{"compound": "glassy AlF3", "system": "reaction Al* + 3 F* + 3 CH4(g) → Al vacancy + Al(CH3)3(g) + 3 HF(g) at a top Al atom (originally bonded to 5 F), A = 1.39 nm² per surface cell", "method": "RPBE//r2SCAN+rVV10", "remark": "r2SCAN+rVV10 missed its lab check on which materials etch; one site of one small amorphous model", "ΔE_rxn per atom removed (overall reaction) [eV]": 8.03}